{"compound": "2H β-GaSe", "system": "-1% uniaxial strain parallel to [0001]", "method": "HSE06+D3", "average Poisson strain [%]": 0.013}
{"compound": "tetragonal Ti4CrMoPt2", "space_group": "P4/mmm, tetragonal", "method": "DFT (PBEsol)", "remark": "without LO-TO splitting", "highest phonon wavenumber at q = 0 (without LO–TO splitting) [cm⁻¹]": 333}
{"compound": "orthorhombic Cu2ZnGeTe4", "space_group": "Ama2, orthorhombic", "method": "DFT (PBEsol)", "average volume per atom [Å3/atom]": 27}
{"compound": "trigonal Li14Mn2O9", "space_group": "P-3, trigonal", "system": "(0001) in-plane biaxial strain of +2%", "method": "HISS", "largest on-site spin moment [μB]": 4.135, "total energy per atom referenced to zero strain [meV/atom]": 3.371, "average in-plane stress (tensile positive) [GPa]": 2.848}